First-principles data

1. indium metal (#225): DFT-PBE bulk modulus 34 GPa [measured: In (I4/mmm): bulk modulus = 39.3 GPa (298 K)]